triclinic Mn₄Al₁₁ (P1̄, #2) (double counting: fixed, bands: pbesol, kelvin: 600) was studied in PBEsol+DMFT at 600 K with a fixed double counting, where its magnetic-ion contribution to the states at the poorer edge of the DMFT gap (0 if there is no gap or a wide band sets it) equals 0.00 %.
Within r2SCAN+DMFT at 600 K with a fixed double counting, rhombohedral Sr₂NiPd₆ (R3̄m, #166) (double counting: fixed, bands: r2scan, kelvin: 600) is found to have a magnetic-ion contribution to the states at the poorer edge of the DMFT gap (0 if there is no gap or a wide band sets it) of 0.00 %.